First-principles data

1. amorphous Si₂₈B₆P₄O₇₅ (BPSG, 3 B : 2 P : 14 Si), one Ar atom, at one cell's lowest site, centred 3.09 Å from the nearest atom of the undisturbed glass, closest contact Ar to O 3.17 Å: r2SCAN+rVV10 (remark: not checked against measurements; the glass is a bond-switching model) binding energy of the dissolved species in the host (free gas as zero, negative if bound) -0.25 eV, ZPE term in the dissolution energy 0.01 eV
2. amorphous phase of HfAl₂O₅, one H2O molecule, at one cell's lowest site, centred 2.1 Å from the nearest atom of the undisturbed glass, closest contact H to O 1.38 Å: PBE0-D3(BJ) on r2SCAN+rVV10 geometries (remark: not checked against measurements; a learned potential made the glass; bonds of the glass change; for the intact gas, which may also react with the glass) binding energy of the dissolved species in the host (free gas as zero, negative if bound) -0.44 eV
3. tantalum carbide (Fm3̄m, no. 225), B bound to the Ta vacancy, B next to 3 C, including the vacancy's formation, B taken from α-rhombohedral B, removed Ta referred to the pure element: r2SCAN+rVV10 on rescaled r2SCAN geometries (remark: not checked against measurements) solution energy without ZPE correction 4.27 eV
4. P2O5-SiO2 glass with an atomic ratio Si:P of 8:1 (model composition Si₃₂P₄O₇₄), one He atom, at one cell's lowest site, centred 2.95 Å from the nearest atom of the undisturbed glass, closest contact He to O 2.96 Å: rev-vdW-DF2 on r2SCAN+rVV10 geometries (remark: not checked against measurements; the glass is a bond-switching model) binding energy of the dissolved species in the host (free gas as zero, negative if bound) -0.05 eV